DFT results

[PBE] TaNbC2 (space group R-3m), Sc_Nb, 1 out of 7: electronic density of states near the Fermi level (within about 0.4 eV) = 0.324 states/eV per atom
[PBE] TaNbCo6 (space group P-6m2), neutral Co vacancy (site 1 of 2), 24-atom cell: electronic density of states near the Fermi level (within about 0.4 eV) = 1.100 states/eV per atom
[PBE] NaLiPt4 (space group F-43m), neutral Na vacancy, 24-atom cell (remark: doubtful): electronic density of states near the Fermi level (within about 0.4 eV) = 0.491 states/eV per atom
[WC] MoGeSi (space group Pmn21): electronic density of states near the Fermi level (within about 0.4 eV) = 0.130 states/eV per atom
[r2SCAN] Ni3SnPbS2 (space group R-3m) (remark: doubtful): electronic density of states near the Fermi level (within about 0.4 eV) = 0.451 states/eV per atom
[PBEsol] δ-hafnium mononitride, Ta_Hf, 1 out of 16 (remark: doubtful): electronic density of states near the Fermi level (within about 0.4 eV) = 0.278 states/eV per atom
[PBE] Ti5CN4 (space group I4/m), Sn substituting for Ti (next to 2 C and 4 N), 1 in 15: electronic density of states near the Fermi level (within about 0.4 eV) = 0.386 states/eV per atom
[r2SCAN+rVV10] Se7S (space group I4/mmm): electronic density of states near the Fermi level (within about 0.4 eV) = 0.523 states/eV per atom
[PBE] BiPd (space group P63/mmc), neutral H_i, 32-site supercell: electronic density of states near the Fermi level (within about 0.4 eV) = 0.448 states/eV per atom
[PBEsol] ZrMo2 (space group I41/amd), neutral Zr_Mo, 24-atom supercell at -0.8% (001) epitaxial strain: electronic density of states near the Fermi level (within about 0.4 eV) = 0.689 states/eV per atom
[PBE] B2NAs (space group P3m1): electronic density of states near the Fermi level (within about 0.4 eV) = 0.047 states/eV per atom
[SCAN] TiHfCN (space group I-4m2), neutral V_N (next to 4 Hf and 2 Ti), 32-site supercell: electronic density of states near the Fermi level (within about 0.4 eV) = 0.292 states/eV per atom
[PBEsol] orthorhombic zirconium ruthenium phosphide, Hf_Zr, 25% Hf doping: electronic density of states near the Fermi level (within about 0.4 eV) = 0.540 states/eV per atom
[r2SCAN] SrHfSb2 (space group R-3m), Ge_Sb, 1 out of 14: electronic density of states near the Fermi level (within about 0.4 eV) = 0.202 states/eV per atom
[PBE] ZnTiIr2 (space group Fm-3m): electronic density of states near the Fermi level (within about 0.4 eV) = 0.152 states/eV per atom
[PBEsol] Sc2Pt (space group Pnma): electronic density of states near the Fermi level (within about 0.4 eV) = 1.010 states/eV per atom